First-principles data

RPBE ΔSCF on r²SCAN+rVV10 geometries predicts that a surface W atom (bonded to 10 W, and to Zn of the adsorbate; level with the adsorbate-free surface's top heavy atom; one of 4 alike) beside the adsorbed product of the step ZnEt* → Zn* + Et* (earlier: ZnEt2 dissociates at its bond to Et) on adsorbate-free W(110) (coverage 0.88 per nm²) (remark: its lab check passed, but had no case like this; the product may have lower forms) has a core-level W 4f7/2 binding energy (from the Fermi level, calibrated to one measured line) of 31.02 eV and a core-level W 4f7/2 binding-energy shift (relative to the substrate's own line) of -0.37 eV.

r²SCAN ΔSCF on r²SCAN+rVV10 geometries predicts that a W atom (in F4W; bonded to 4 F, and to Al of the surface) of the adsorbed product of the step WF5* → WF4* + F* (earlier: WF6 dissociates at its bond to F) on bare Al(111) (coverage 0.91 per nm²) (remark: its lab check passed, but had no case like this; not fully relaxed in its magnetic state; may be in another magnetic state; its calibration, in a metal, may not carry over; the product may have lower forms; less sure for a transition metal in a compound) has a core-level W 4f7/2 binding energy (from the Fermi level, calibrated to one measured line) of 31.90 eV.

PBEsol ΔSCF on r²SCAN+rVV10 geometries predicts that a W atom (in F4W; bonded to 4 F, and to Co of the surface) of the adsorbed product of the step WF5* → WF4* + F* (earlier: WF6 dissociates at its bond to F) on adsorbate-free Co(0001) (coverage 1.19 per nm²) (remark: its lab check passed, but had no case like this; its calibration, in a metal, may not carry over; the product may have lower forms; less sure for a transition metal in a compound) has a core-level W 4f7/2 binding energy (from the Fermi level, calibrated to one measured line) of 33.55 eV.

HSE06 ΔSCF on r²SCAN+rVV10 geometries predicts that a W atom (in F5W; bonded to 5 F, and to P of the surface) of the adsorbed product of the step WF6 → WF5* + F* on clean InP(110) surface (coverage 0.68 per nm²) (remark: its lab check passed, but had no case like this; its calibration, in a metal, may not carry over; the product may have lower forms; less sure, as electrons probably drifted into a level that the hole pulls down; less sure for a transition metal in a compound) has a core-level W 4f7/2 binding energy (from the vacuum level of the adsorbate-free surface, calibrated to one measured line) of 40.79 eV.

PBEsol ΔSCF on r²SCAN+rVV10 geometries gives a W atom (in a molecule with no bond to the surface; bonded to 4 N) of intact adsorbed W(NtBu)2(NMe2)2 on β-Si3N4(0001) with 6.0 NH2 and 6.0 NH per nm² (coverage 0.67 per nm²) (remark: its lab check passed, but had no case like this; its calibration, in a metal, may not carry over; less sure for a transition metal in a compound) a core-level W 4f7/2 binding energy (from the vacuum level of the adsorbate-free surface, calibrated to one measured line) of 37.20 eV.